Simulation summary

rev-vdW-DF2 + harmonic transition-state theory run on subsurface B migration toward the (110) surface of Mo, 1.8 B atoms/nm², from its most stable site up to 2.15 Å deep to that on the surface (remark: not checked against measurements) finished: base-10 logarithm of the rate constant in s⁻¹ at 200 °C = 8.8, base-10 logarithm of the rate constant in s⁻¹ at 300 °C = 9.6, base-10 logarithm of the rate constant in s⁻¹ at 400 °C = 10.1
HSE06 run on α-quartz SiO2 (P3221), As on Si's site next to F on O's site, in its lowest form at each charge (remark: not checked against measurements) finished: (0/-2) charge transition level above the VBM at -1.5% hydrostatic volume change = 6.971 eV, (0/-2) charge transition level above the VBM at +1.5% hydrostatic volume change = 7.006 eV, Fermi level above EV at which the stable charge state changes between 0 and -2, with -2% biaxial strain in the (001) plane = 6.955 eV, Fermi level above EV at which the stable charge state changes between 0 and -2, for the lowest-energy defect orientation at -1% strain under uniaxial stress along [100] = 6.982 eV, Fermi level above EV at which the stable charge state changes between 0 and -2, for the lowest-energy defect orientation at +1% strain under uniaxial stress along [100] = 6.966 eV
HSE06-D3(BJ)//r2SCAN+rVV10 run on stepped Cl-covered Si(001)-(2×1) with SB steps of the rebonded type, reaction Si2H6(g) + Cl* → SiH3* + SiH3Cl(g) (exchange with a surface group; the two bonds swap partners) at a surface Si atom that is rebonded to a step, 4.73 nm² cell (remark: not checked against measurements; includes a rearrangement after desorption) finished: overall activation energy, largest rise from any state to a later one, with desorption included = 2.25 eV
r²SCAN run on amorphous form of InGaZnO4, O atom (bonded to 4 Zn; 3.79 Å from the defect) at an O vacancy holding one H (charge +1; as H on metal; the missing O was bonded to 2 In and 2 Zn; nearest metals In at 2.0 Å, Zn at 2.2 Å, Zn at 2.2 Å, In at 2.6 Å and Zn at 3.2 Å) (remark: not checked against measurements; a learned potential made the glass; without the cell's charged background, about 0.2 eV higher per unit of positive charge; with the core hole its sign may differ) finished: initial-state O 1s core-level shift (CLS) from the mean O binding energy in the defect-free film = 0.42 eV, initial-state O 1s core-level binding energy shift relative to the same atom in the defect-free structure = 0.20 eV
r2SCAN+rVV10 run on free-standing (-111) slab of monoclinic (P21/c) HfO2 with 5 cation layers, with 4 × (O added as a peroxide) on each face per 44 Å² cell (remark: not checked against measurements) finished: cation layer 1–2 spacing change vs. bulk (layer 1 at surface, avg. of both sides) = 0.5 %, cation layer 2–3 spacing change vs. bulk (layer 1 at surface, avg. of both sides) = -0.2 %
optB88-vdW//r2SCAN+rVV10 run on non-crystalline Al2O3 with 7.2 surface OH groups per square nanometer, reaction O-H* + InMe3 → O-InMe2* + CH4 (InMe3 = trimethylindium), 1.11 nm² cell (remark: r2SCAN+rVV10 missed its lab check on barriers; includes a surface proton's move; one patch of a glass that a learned potential made; the slab has a lower form) finished: activation barrier relative to the adsorbed state = 0.36 eV
rev-vdW-DF2 run on NH2 adsorbed on Ru(0001) precovered with 1.9 chd per nm², 1.59 nm² cell, chd: 1,3-cyclohexadiene finished: adsorbate net charge from Bader charge analysis = -0.37 e, change in surface work function after adsorption = 0.03 eV, highest harmonic vibrational frequency of the adsorbate = 3392 1/cm
a collision-limit estimate on ωB97M(2)//PBE0-D3(BJ) run on gas-phase reaction Ru(guan)3 → Ru(guan)2 + guan, guan: N,N'-diisopropyl-2-dimethylamidoguanidinato (remark: not checked against measurements) finished: common logarithm of an upper bound on the high-pressure-limit rate constant in s⁻¹ at 200 °C = -8.4, common logarithm of an upper bound on the high-pressure-limit rate constant in s⁻¹ at 300 °C = -3.0, common logarithm of an upper bound on the high-pressure-limit rate constant in s⁻¹ at 400 °C = 0.8
LAK on r2SCAN geometries run on amorphous 5:1:6 indium-gallium-zinc oxide, O atom (bonded to 1 In, 1 Ga and 1 Zn; 3.14 Å from the defect) at an O vacancy (charge 0; the missing O was bonded to 2 In and 1 Ga; nearest metals Ga at 1.5 Å, In at 1.8 Å, Zn at 3.2 Å, In at 3.3 Å and Zn at 3.4 Å) (remark: such values missed their lab check; a learned potential made the glass; includes a lasting rearrangement of the glass) finished: C_Q(¹⁷O) = 2.77 MHz
harmonic transition-state theory on r2SCAN+rVV10//rev-vdW-DF2 run on dissociation of adsorbed OH into adsorbed H and O on Rh(211) (remark: the same calculation in rev-vdW-DF2 missed its lab check on barriers; the slab's lower magnetic state isn't used) finished: lg(k_fwd/s⁻¹) at 200 °C = 4.3, lg(k_fwd/s⁻¹) at 300 °C = 5.8, lg(k_fwd/s⁻¹) at 400 °C = 6.9, common logarithm of the rate constant of the back reaction in s⁻¹ per site, at 300 °C and unit coverages = 6.1
transition-state theory on r2SCAN+rVV10 run on lone copper adatom on Cu(100) (remark: this method missed its lab check on barriers; the prefactor is assumed, and may be tenfold off) finished: exchange frequency per pathway with a surface atom at 25 °C = 0.0011 s⁻¹, exchange frequency per pathway with a surface atom at 100 °C = 1.5 s⁻¹, exchange frequency per pathway with a surface atom at 250 °C = 5300 s⁻¹, exchange frequency per pathway with a surface atom at 400 °C = 490000 s⁻¹